Task: estimate the BEEF-vdW on rescaled rev-vdW-DF2 geometries result for Ge in place of one Rh atom in the top plane of the Rh(111) surface (remark: the same calculation in rev-vdW-DF2 missed its lab check on pure metals).
Answer: substitutional energy of Ge at the Rh site (μ_Ge and μ_Rh from the pure solids) -1.55 eV and segregation energy E_seg with respect to the same type of site at a depth of 4.3 Å (negative if this site is favoured) -0.93 eV

Q: What does rev-vdW-DF2 give for Sn in place of one Ni atom in the top plane of the Ni-terminated δ-Ni2Si(100) surface (axes b < a < c) (remark: this method missed its lab check on pure metals; the clean slab may be magnetic)?
A: The substitution energy (Sn taken from solid α-Sn, Ni returned to ferromagnetic solid Ni) is -0.57 eV.

Q: What does RPBE on rescaled rev-vdW-DF2 geometries give for the Ti_Mo defect 4.4 Å below the Mo(110) surface (remark: the same calculation in rev-vdW-DF2 missed its lab check on pure metals)?
A: The substitutional energy of Ti at the Mo site (μ_Ti and μ_Mo from the pure solids) is -0.85 eV.

Task: estimate the RPBE on rescaled rev-vdW-DF2 geometries result for the Br_Ru defect 0.3 Å below the Ru(10-11) surface (Br does not stay on-site when relaxed) (remark: the same calculation in rev-vdW-DF2 missed its lab check on pure metals).
Answer: E_f(Br_Ru) vs. HBr(g) − 0.5 H2(g) and solid Ru -0.36 eV and segregation energy E_seg with respect to the same type of site at a depth of 4.4 Å (negative if this site is favoured) -5.09 eV